Computed values

compound, symmetry, system, functional, result
ordered TiGe0.25Si0.75, P2_1/m, -, r²SCAN+rVV10, work of adhesion to Cu(111) by r2SCAN+rVV10 2.77 J/m²; energy of the interface with Cu(111) by r2SCAN+rVV10 0.78 J/m²; wetting ratio with Cu(111) by r2SCAN+rVV10 0.74
RuPtBe2, Fm-3m, partner: Cu(111), r²SCAN+rVV10, work of adhesion to Cu(111) by r2SCAN+rVV10 4.01 J/m²